{"formula": "Fe3Co4Si", "sg": "Im-3m", "xc": "r2SCAN meta-GGA", "average energy of a set of vacancies [eV]": 1.74}
{"formula": "CoNi", "sg": "R-3m", "xc": "r2SCAN meta-GGA", "average energy of a set of vacancies [eV]": 1.73}